DFT results

harmonic transition-state theory on rev-vdW-DF2 predicts that MoCl$_4$* dissociation to MoCl$_3$* + Cl* on Al/Mo(321) with 5.4 Al atoms/nm² (1.11 nm² cell) (remark: this method missed its lab check on clean surfaces' barriers; may be too fast, as any rise to the separated fragments isn't counted) has a log10 γ at 300 °C, γ = reaction probability per gas-surface collision of 0.0.